Formula & Space group & System & Theory & Remark & Result \\
\hline
SiH$_{3}$N(CH$_{3}$)$_{2}$/Si-terminated CoSi$_{2}$(111) with an Co precoverage of 5.4 nm⁻² & - & surface cell area 1.12 nm² & rev-vdW-DF2 & an adsorbed state may be short-lived; it may split as it lands & Bader charge on the adsorbate (net) 0.02 e; ΔΦ$_{ads}$ -0.43 eV; highest adsorbate normal-mode frequency (harmonic approximation) 3032 cm-1 \\
zinc-doped Hf$_{0.5}$Zr$_{0.5}$O$_{2}$ in the polar Pca2_1 phase, Zn on 3.12% of cation sites with compensating V_O on 1.56% of O sites & - & (001) film, -2% biaxial strain, Zr$_{16}$Hf$_{15}$ZnO$_{63}$ SQS cell, homogeneous polarization switching via Pbcm with O crossing the cation planes & DFT-r2SCAN & the same calculation in r2SCAN+rVV10 missed its lab check; real films switch at far lower fields & intrinsic coercive field from the maximum slope of the switching path, forward 17.7 MV/cm; intrinsic coercive field from the maximum slope of the switching path, backward 18.2 MV/cm \\
cleavage of AlH(CH$_{3}$)$_{2}$Cl* into AlH(CH$_{3}$)$_{2}$* and Cl* on Al/Cu-terminated η2-CuAl(001) (setting with b shortest and a longest) & - & - & harmonic transition-state theory on r2SCAN+rVV10//rev-vdW-DF2 & the same calculation in rev-vdW-DF2 missed its lab check on barriers & log10(k$_{f}$/s⁻¹) at 200 °C 9.7; log10(k$_{f}$/s⁻¹) at 300 °C 10.0; log10(k$_{f}$/s⁻¹) at 400 °C 10.2; common logarithm of the rate constant of the back reaction in s⁻¹ per site, at 300 °C and unit coverages 9.2 \\
hydroxylated m-HfO$_{2}$($\bar{1}$11) with 2.3 terminal and 2.3 bridging OH groups per nm² & - & band of the Hf-O stretch of OH bonded to two Hf (the lower in wavenumber of 2 such; one mode per cell) at the reacting site after the step O-H* + HfBr4 → O-HfBr3* + HBr, cell area 1.3 nm² & rev-vdW-DF2 & such values missed their lab check in r2SCAN+rVV10; the product may have lower forms; less sure, as it couples to atoms that were held & harmonic vibrational frequency 420 cm-1 \\
(101) surface of α-cristobalite SiO$_{2}$ with 4.9 Q³ silanols per nm² & - & reaction O-SiH3* + AcOH → O-SiH2(OAc)* + H2 (co-reactant's ligand exchange; following O-H* + SiH3(NiPr2) → O-SiH3* + HNiPr2; the grafted Si is bonded to one O of the surface), 1.63 nm² supercell & HSE06-D3(BJ)//r2SCAN+rVV10 with a CCSD(T) cluster correction & not checked against measurements & E$_{ads}$ before reaction (negative = bound) -0.85 eV; reaction energy from separated reactants to separated products -1.15 eV; ΔE (separated reactants → adsorbed products, before desorption) -1.19 eV; desorption energy of the gas-phase product 0.04 eV \\
fivefold site on the (100) surface of ScF$_{3}$ & - & reaction Sc(OiPr)* + 2 F* → Sc vacancy + ScF2(OiPr)(g) at a top Sc atom (originally bonded to 5 F), 1.62 nm² surface cell & ωB97M-V//r2SCAN+rVV10 & not checked against measurements; includes a rearrangement of the surface; the vacancy's form may be peculiar to r2SCAN+rVV10 & ΔE$_{des}$ of the etch product 5.70 eV \\
short-circuited TaN(111)/Hf$_{0.5}$Zr$_{0.5}$O$_{2}$(100)/TaN(111) heterostructure with Ta-terminated TaN and with Hf$_{0.5}$Zr$_{0.5}$O$_{2}$ in the tetragonal P42/nmc phase & - & 8 cation planes thick, ordered alloy, clamped to the polar phase's lattice, pseudocubic indices, fourfold axis in the plane along the polar phase's long axis, rock-salt TaN strained to fit the film, abrupt single-domain model & r2SCAN+rVV10 & not checked against measurements; some inner layers became distorted; an electrode reconstructed; an electrode reconstructed in the reference capacitor & E(capacitor) − E(same capacitor, polar film) 14 meV per formula unit \\
the reaction CH3CH2CH3* → CH3CH2CH2* + H* on Al-terminated Ni2Al3(10-11) & - & - & optB88-vdW//rev-vdW-DF2 & the same calculation in rev-vdW-DF2 missed its lab check & forward activation barrier from the adsorbed reactant 1.14 eV; E$_{TS}$ relative to the gas-phase reactant 0.78 eV \\
AbC AbC stacking configuration of the parallel CdCl$_{2}$-on-SnSe$_{2}$ bilayer & - & stacking listed bottom to top, anions in uppercase, layers strained to a common in-plane lattice constant & rev-vdW-DF2 with spin-orbit coupling & not checked against measurements & energy of the valence band top at the Gamma point measured from the vacuum level above -6.016 eV; VBM weight on layer 1 from the bottom 100 %; VBM weight on layer 2 from the bottom 0.00 %; energy of the conduction band bottom at M with the top-side vacuum level set to zero -5.352 eV; projected weight of the lowest-energy conduction band state on layer 1 from the bottom 98 %; projected weight of the lowest-energy conduction band state on layer 2 from the bottom 2 % \\
non-crystalline GeS$_{2}$ & - & reaction S-S + HCl → S-Cl + H-S of one molecule with one S-S bond, at one 2.06 Å bond picked for a low product, with the attacked S bonded to 1 S and 1 Ge, and the leaving S to 1 S and 1 Ge at an angle of 114° to the bond & r2SCAN+rVV10 & this method missed its lab check on reaction energies; a learned potential made the glass & ΔE$_{r}$ with respect to the isolated gas molecule and the empty glass host (exothermic if < 0) -0.28 eV \\
HfZrO4 & P21 & Ta on Hf's site, an ordered alloy, in the growth that favours it most, with chemical potentials relative to the elements of -0.09 eV for Ta and -2.83 eV for Hf & r2SCAN with HSE06 band edges & an unsure finite-size correction; not checked against measurements & energy of formation for net charge -5 with the electron chemical potential at the VBM 26.13 eV \\
F-modified Si(100) (13.5 F nm⁻² added to the bare p(2×2) buckled-dimer reconstruction) & - & one impact of a neutral 25 eV H atom, normally incident, aimed 0.72 Å from F at height 1.0 Å and 1.81 Å from Si at depth 0.2 Å, substrate temperature 0 K, depths relative to the highest substrate atom, negative above it & r2SCAN molecular dynamics & the slab is thin for this impact; one trajectory, not a mean & projectile depth at 44.7 fs 12.76 Å \\
w-aluminum nitride & - & oxygen dopant on a nitrogen site neighboring a scandium dopant on an aluminum site (O$_{N}$–Sc$_{Al}$), charge 0, spin 1/2, about C1 symmetry, nucleus: N with 4 Al at 1.87 to 1.90 Å, 3.57 Å from the atom with the most spin & PBEsol on HSE06 geometries & - & isotropic ¹⁴N hfcc 35.5 MHz; ¹⁴N anisotropic hyperfine constant b (A∥ = a + 2b) 1.95 MHz; Voronoi spin population of the atom 0.057 electrons \\
cubic gallium phosphide & - & oxygen dopant on a phosphorus site neighboring an oxygen dopant on a phosphorus site (O$_{P}$–O$_{P}$), charge -2, atom: Ga with 2 O at 1.97 to 1.99 Å and 2 P at 2.40 to 2.43 Å, 2.0 Å from the defect & r2SCAN ΔSCF & such values missed their lab check, which had only other elements; one k-point can split like atoms by about 0.3 eV & initial-state contribution to the Ga 2p core-level shift relative to the perfect crystal -0.73 eV; final-state relaxation contribution to the Ga 2p BE shift from the perfect-lattice value 0.36 eV \\
reaction Mo(PhMe)2* + O* → Mo(cyclo[C(CH2)CHCHCHCHCH])(PhMe)* + OH* on Mo(110) precovered with 9.1 O per nm² & - & surface cell area 1.75 nm² & rev-vdW-DF2 & this method missed its lab check on clean surfaces' barriers; includes a transfer of charge that depends on the cell, and is probably overstated; the barrier may be too high, as the path starts above the reactants' lowest state & activation energy E$_{a}$ (reference: reactants adsorbed separately) 1.70 eV \\
SiO$_{2}$ model cluster Si(OH)$_{2}$F-OSiH$_{3}$ at the first transition state of its silicon–oxygen bond cleavage by HF in aqueous medium & - & 2 further explicit waters, etchant at 1 mol/L, associative path; at this point: Si-F forms and 2 H transfers & B3LYP-D4/C-PCM & - & r(Si–O_leaving) 1.624 Å; unsigned wavenumber of the imaginary mode 222 cm-1; d(Si–F) of the forming bond 2.231 Å; angle between the forming bond and the leaving-group bond 83 deg \\